crystal	space group	system	method	remark	result
Au(100) + 0.7 S/nm² (adsorbed on the bare surface)	-	reaction 1/2 S2(g) → S(surface), 1.34 nm² supercell	RPBE//r2SCAN+rVV10	r2SCAN+rVV10 missed its lab check	avg. reaction energy, zero to current coverage -0.76 eV
H2O2 adsorbed on a bare In0.5Ga0.5As(110) slab	-	undissociated, 0.69 molecules/nm²	rev-vdW-DF2//r2SCAN+rVV10	the same calculation in r2SCAN+rVV10 missed its lab check; the alloy is an ordered stand-in; at best metastable, as a reacted form is lower in r2SCAN+rVV10	adsorbate binding energy Eb (more negative = stronger binding) -0.75 eV
gas-phase oxidative addition Ir(EtCp)(CO) + CH3CH2I → Ir(C2H5)(EtCp)I(CO)	-	-	transition-state theory with Eckart tunneling on ωB97M-V//ωB97X-D3(BJ)	this method missed its lab check on rates; needs a change of spin, so may be far slower; overstated, as the saddle lies below the reactants; may be far slower at low pressure; a path in another spin may be far faster; strong spin-orbit coupling is left out; backside and radical paths weren't searched	common logarithm of the limiting high-pressure second-order rate constant in cm³/(molecule·s) at 100 °C via the singlet pathway -13.0; common logarithm of the limiting high-pressure second-order rate constant in cm³/(molecule·s) at 200 °C via the singlet pathway -13.7; common logarithm of the limiting high-pressure second-order rate constant in cm³/(molecule·s) at 300 °C via the singlet pathway -14.1; common logarithm of the limiting high-pressure second-order rate constant in cm³/(molecule·s) at 400 °C via the singlet pathway -14.4
NiSi(010) slab with one Ag atom substituted at the Ni site 1.6 Å below its Ni/Si-terminated surface	-	indices refer to a cell with b < a < c	BEEF-vdW on rescaled rev-vdW-DF2 geometries	the same calculation in rev-vdW-DF2 missed its lab check on pure metals; metastable, as the impurity lies lower away from the site	substitution energy of Ag for Ni relative to solid Ag and ferromagnetic bulk Ni 2.39 eV; E_seg (vs. equivalent site 5.0 Å deep, negative when this site is preferred) -0.11 eV
amorphous indium-zinc oxide (2:1 In:Zn)	-	O atom (bonded to 1 In and 2 Zn; 1.71 Å from the defect) at interstitial H (charge +1; as a hydroxyl; nearest metals Zn at 2.5 Å, In at 2.6 Å, In at 2.6 Å, Zn at 2.7 Å and In at 2.8 Å)	r2SCAN meta-GGA	such values missed their lab check; a learned potential made the glass	¹⁷O QCC (C_Q) 4.71 MHz; EFG tensor asymmetry 0.40
gas-phase formation of SiH3OCH2CH3 and HN(CH3)2 from SiH3N(CH3)2 and CH3CH2OH by protonolysis	-	-	transition-state theory with Eckart tunneling on r2SCAN-D4//ωB97X-D3(BJ)	the same calculation in ωB97M-V missed its lab check on rates	common logarithm of the high-pressure limiting rate coefficient in cm³ molecule⁻¹ s⁻¹ at 100 °C -21.0; common logarithm of the high-pressure limiting rate coefficient in cm³ molecule⁻¹ s⁻¹ at 200 °C -19.9; common logarithm of the high-pressure limiting rate coefficient in cm³ molecule⁻¹ s⁻¹ at 300 °C -19.1; common logarithm of the high-pressure limiting rate coefficient in cm³ molecule⁻¹ s⁻¹ at 400 °C -18.5
amorphous multicomponent oxide with In, Ga and Zn cations in a mole ratio of 1:4:1	-	O atom (bonded to 2 Ga and 1 Zn; 3.95 Å from the defect) at an O vacancy holding one H (charge -1; as H on metal; the missing O was bonded to 3 Ga and 1 Zn; nearest metals Ga at 1.5 Å, Ga at 1.8 Å, Zn at 2.2 Å, Ga at 2.4 Å and Zn at 3.4 Å)	r2SCAN meta-GGA	such values missed their lab check; a learned potential made the glass; it may ionize in a larger cell; metals trap two of the electrons, and in HSE06 such forms are almost never as stable as charge +1	¹⁷O QCC (C_Q) 6.14 MHz; EFG tensor asymmetry 0.49
bare zinc-blende ZnS(110)	-	C atom (bonded to 3 H and Si; one of 3 alike) of intact adsorbed SiMe3Cl, adsorption density 0.82 nm⁻²	PBEsol ΔSCF on r2SCAN+rVV10 geometries	its lab check passed, but had no case like this	C 1s BE (vs. E_vac of the adsorbate-free surface, one-point calibration to experiment) 290.10 eV
the reaction Ni(CH3CH(CH2)NCHCHNCH(CH3)CH3)(iPr-dad)* → Ni(iPr-dad)* + CH3CH(CH2)NCHCHNCH(CH3)CH3* on Al-terminated NiAl(100)	-	iPr-dad: 1,4-diisopropyl-1,4-diazabutadiene	harmonic transition-state theory on rev-vdW-DF2	this method missed its lab check on barriers; the saddle has no imaginary mode on a rigid slab; DFT didn't follow the whole path	base-10 logarithm of the forward reaction rate constant in s⁻¹ at 200 °C 4.4; base-10 logarithm of the forward reaction rate constant in s⁻¹ at 300 °C 5.9; base-10 logarithm of the forward reaction rate constant in s⁻¹ at 400 °C 6.9; log₁₀(k_−1/s⁻¹), reverse step, per site with θ = 1 for each reacting adsorbate, T = 300 °C -4.5
oxygen vacancy in amorphous InGaZnO4 (cooling rate 3 K/ps)	-	mean across sites	DD-PBE0 + transition-state theory with r2SCAN prefactors	a learned potential made the glass; not checked against measurements; in r2SCAN it would probably ionise first at most sites; a larger cell would probably lower r2SCAN's barrier at most sites	log10 k_hop(100 °C) in s⁻¹, minimum-Em vacancy jump, vacancy charge 0 -9.3; log10 k_hop(250 °C) in s⁻¹, minimum-Em vacancy jump, vacancy charge 0 -2.7; log10 k_hop(400 °C) in s⁻¹, minimum-Em vacancy jump, vacancy charge 0 1.0
H transfer to the surface (Si3H8* → SiH3SiH2SiH2* + H*) on the Si-terminated Mo3Si(110) slab with a preadsorbed O layer of 17.0 atoms nm⁻²	-	supercell area of 1.35 nm²	optB88-vdW//rev-vdW-DF2	the same calculation in rev-vdW-DF2 missed its lab check on clean surfaces' barriers; the layer has a lower arrangement that the search missed; the surface itself rearranges; counts from the reactant's rearranged layer; the top may be too high, as its layer is in a higher form than the reactant's; the search may have missed a lower arrangement of the layer; may include a further rebuilding of the surface; a lower path, on which other bonds change too, may exist	saddle-point energy with respect to the gaseous reactant 0.42 eV
InAl3P4	No. 215	Cr in an interstitial position, ordered alloy, chemical potentials referenced to the elemental phases	r2SCAN with HSE06 band edges	a lower state may be missing; not checked against measurements	energy of defect formation with the Fermi level at the gap centre 1.38 eV; equilibrium charge state for a mid-gap Fermi level 1 e
reaction Ni(Me-amd)2(g) → Ni(s) + 1/2 C2H4(g) + 4 HCN(g) + 3 CH4(g)	-	Me-amd: N,N'-dimethylacetamidinate	r2SCAN+rVV10//rev-vdW-DF2	this method missed its lab check, putting depositions too far uphill	electronic energy of reaction 3.96 eV; ΔG at 200 °C with each gas at 1 bar -1.21 eV; ΔG at 300 °C with each gas at 1 bar -2.16 eV; ΔG at 400 °C with each gas at 1 bar -3.10 eV
regular Al–O bond near the a-Al2O3/SnO(001) interface	-	0.4 Å into the amorphous Al2O3 from interface 1, total charge 0, reaction: Al-O + H2O → Al-OH + H-O	HSE06+D3(BJ) + transition-state theory with a kT/h prefactor	one path at one site in one model; may include a change elsewhere in the stack; not checked against measurements	log10 of the forward rate constant (s⁻¹) from the ZPE-corrected barrier at 125 °C 10.2; log10 of the forward rate constant (s⁻¹) from the ZPE-corrected barrier at 400 °C 11.6; log10 kr (s⁻¹, ZPE-corrected, T = 125 °C) -4.7; log10 kr (s⁻¹, ZPE-corrected, T = 400 °C) 2.7
SiO2 on Si0.75Ge0.25(001) coherently strained to Si	-	Si dangling bond (backed by two Si and one Ge, a centre of the Pb family) with added Cl near the interface, 0.9 Å deep in Si0.75Ge0.25, measured from interface 1	HISS	one site in one model; the site was built around H, so may be tight; a lower structure may be missing; not checked against measurements	energy released on binding a free Cl atom, with the defect in charge state 0 both before and after 3.87 eV; chlorine binding energy referenced to the free atom (Fermi energy at the Si0.75Ge0.25 valence-band maximum, positive if favourable) 3.87 eV; energy gain on capture of a neutral Cl atom from vacuum (Fermi level at the centre of the Si0.75Ge0.25 gap, positive if exothermic) 3.87 eV; chlorine binding energy referenced to the isolated atom in the n-type limit (Fermi energy at the CBM of Si0.75Ge0.25, positive if favorable) 3.58 eV
tantalum segregated at the Ru(0001)∥N-terminated wz-AlN(000-1) coincidence interface	-	A = 0.76 nm² per solute, coincidence lattice of 4:3 surface meshes, azimuthal rotation 30°, AlN strained by 0.5% and 0.5%	r2SCAN meta-GGA	not checked against measurements; an idealized interface, with no sites tried inside the AlN; includes a transfer of charge that parted faces wouldn't have	E_seg^FS, solute from a bulk substitutional site in Ru to the AlN fracture surface (negative = binding) -2.78 eV